Computed values

According to r2SCAN meta-GGA, MnNi$_{2}$Zn [No. 166] (remark: not the ground state) has a magnetic moment of 0.00 μB per atom.

At the GGA-PBEsol level, In$_{4}$NP$_{2}$As [No. 121] shows a formation energy of -0.07 eV per atom.

According to MACE-MPA-0 (machine-learned potential), Mn2CoNi4 [Imm2] has a volume of 11.4 Å³ per atom.

At the GGA-PBEsol level, BaLa$_{2}$Cu [No. 166] shows an elastic constant C13 of 13.68 GPa, an elastic constant C33 of 37.53 GPa, an elastic constant C44 of 8.85 GPa, a Poisson's ratio (Hill average) of 0.375, a longitudinal speed of sound in a polycrystal of 2.083 km/s and a transverse speed of sound in a polycrystal of 0.931 km/s.

At the r2SCAN meta-GGA level, V$_{5}$S$_{4}$ [No. 87] (+1% [001] uniaxial strain, lateral dimensions fixed) shows a density of states within about 0.2 eV of the Fermi level of 0.623 states/eV per atom, an energy relative to the unstrained cell of 1.123 meV/atom and a uniaxial stress, positive in tension of 2.523 GPa.

According to r2SCAN meta-GGA, BaAu$_{3}$Cu$_{2}$ [No. 191] has a bulk modulus of 90 GPa.

According to MACE-MPA-0 (machine-learned potential), NbIr$_{2}$Al$_{6}$ [No. 69] has a lowest optical phonon at the zone centre (negative if imaginary) of 49.26 cm⁻¹.

At the PET-OMat-S (machine-learned potential) level, ZrNi$_{7}$ [No. 187] (in the NbNi$_{7}$ lattice) shows a shear modulus (Hill average) of 67.72 GPa, a Young's modulus (Hill average) of 183.1 GPa, an elastic constant C11 of 297.1 GPa, an elastic constant C12 of 169.0 GPa, an elastic constant C13 of 142.9 GPa and an elastic constant C33 of 350.7 GPa.